formula & space group & case & functional & remark & result \\
\hline
Pt3AuZn4 & P4/mmm & +0.5% uniaxial strain along [100] & r²SCAN & - & lattice parameter c 14.10 Å; mass density 14.84 g/cc; mean nearest-neighbour distance 2.669 Å; shortest center-to-vertex distance in the Zn coordination polyhedron 2.644 Å; distance from Zn to its farthest first-shell neighbor 2.886 Å; avg. transverse strain εT -0.191 % \\
Cu2CdGeSe2Te2 & C2 & -1.6% biaxial strain in the (010) plane & r²SCAN & - & calculated energy gap 0.15 eV \\
V₃Co₂Pt & P4/mmm, #123 & constrained to the V₃Rh₂Pt lattice & GGA-PBEsol & - & bulk modulus B0 161 GPa \\
Ti₄IrCo & P4/mmm, #123 & - & vdW-DF & doubtful: it includes the strain energy of another functional's geometry & formation energy per atom -0.47 eV atom⁻¹ \\
Ba5Mg6 & P-6m2 & - & GGA-PBEsol & - & bulk modulus B0 18 GPa \\
HfWO5 & C2/m & - & GGA-PBEsol & doubtful & electron effective mass 1.30 m0 \\
ZrSnSSe₃ & Cm, #8 & (100)-plane biaxial strain: +1.6%, cell clamped out of plane & r2SCAN+D3(BJ) & - & calculated energy gap 0.00 eV \\
La₂Ni₄AlSi₃ & P4̄m2, #115 & - & PET-OMat-S (machine-learned potential) & - & formation energy per atom -0.75 eV atom⁻¹ \\
ordered CrGe₂Se₀.₅Te₂.₅ & C2/m, #12 & - & HSE & - & net magnetization 0.68 Bohr magnetons per atom \\
ordered Al₂SiSe₀.₅S₀.₅ & C2, #5 & - & HSE & - & cell volume per atom 22.5 Å^3/atom \\
Ta2W3C2N3 & Amm2 & - & GGA-PBEsol & - & cell volume per atom 10.4 Å^3/atom \\
C2N2Te3 & Pnma & +3.6% biaxial strain in the (100) plane & r2SCAN+rVV10 & - & calculated energy gap 1.76 eV \\